DFT results

A S substitutional on O in IrOSc$_3$ [Cmcm, orthorhombic] (1 of 6 replaced) was studied in HSE06 hybrid DFT, where its DOS within ~0.4 eV of E$_F$ equals 0.512 states/eV per atom.

Within HSEsol, PPb$_3$Zr$_5$ [P6$_3$/mcm, hexagonal] is found to have a DOS within ~0.4 eV of E$_F$ of 0.432 states/eV per atom.

Within r²SCAN+SOC, B substituting for C (next to 2 Nb, 3 Ta and 1 Ti) in Ta3Nb2TiC6 [P-1] (1 in 12) is found to have a DOS within ~0.4 eV of E$_F$ of 0.325 states/eV per atom.

Within r2SCAN meta-GGA, Ba$_2$HfS$_6$Zr [P4mm, tetragonal] is found to have a volume per atom of 25.2 Å³/atom.